Calculated properties

Formula  Space group  Method  Magnetic moment [μB/atom]
LaRhSi  P4/nmm  r2SCAN meta-GGA  0.00